| Formula | Space group | Functional | Volume [Å³/atom] |
|---|---|---|---|
| BAl2P3 | P3m1 | GGA-PBEsol | 17 |
| CoPt3Ge2Si2 | Pm | PET-OMat-S (machine-learned potential) | 15 |